Calculated properties

1. orthorhombic MnCo in Pnma: DFT (PBEsol) density 9.445 g/cm³, mean distance to the nearest neighbour 2.386 Å, lattice constant a 4.203 Å, lattice constant b 3.872 Å, lattice constant c 4.920 Å, mean distance from the Mn site to its 11 nearest neighbours 2.415 Å